formula & system & method & remark & fraction of the band's vibrational character from the assigned motion [%] \\
\hline
Mo(110) (clean) & band of the antisymmetric deformation of CH3 bonded to C (4 modes per cell) at the reacting site after the step Ru(dmbd)(CO)3 → Ru(dmbd)(CO)2* + CO* (dmbd = 2,3-dimethylbutadiene), 1.1 nm² cell & r2SCAN+rVV10 & the product may have lower forms & 79 \\
Ru(0001) (clean) & band of the skeletal bend at N bonded to two C and two Ru (mixed with the antisymmetric Ru-N stretch of N bonded to two C and two Ru; skeletal bend at Ru bonded to N and 9 Ru; the lower in wavenumber of 2 such; one mode per cell) at the reacting site after the step SiMe3* → SiMe2* + Me* (earlier: SiMe3(NMe2) dissociates at its bond to NMe2), 1.0 nm² cell & r2SCAN+rVV10 & the product may have lower forms & 39 \\